We ran r2SCAN+rVV10 on layered hexagonal Ga<sub>0.75</sub>Sc<sub>0.25</sub>N doped with 12.5 cat% La, held flat (σ = 0, single SQS configuration, Ga<sub>30</sub>Sc<sub>12</sub>La<sub>6</sub>N<sub>48</sub>) (remark: not checked against measurements) and found that its unit-cell edge length a is 3.526 Å and its cell parameter c is 4.744 Å.